Simulation summary

* single Pb atom on S-deficient freestanding monolayer 1T-ZrS2, one S atom removed from the top surface, where it lands from above: r2SCAN+rVV10 (remark: the spin state depends on the k-mesh) Hirshfeld atomic spin moment, Pb 0.01 μ_B, total spin magnetic moment 2 μ_B